formula & case & method & remark & calculated maximum gap around the Fermi energy [eV] & calculated E$_{LUMO}$ − E$_{HOMO}$ [eV] & experiment \\
\hline
zinc-blende mercuric selenide & $\mathrm{Zn_{Hg}}$, 1 in every 16 substituted & PBE0 & doubtful: the k-mesh, or the interpolation on it, may be too coarse & 0.404 & 0.404 & undoped HgSe (F-43m): band gap 0.0 eV (zero-gap material) \\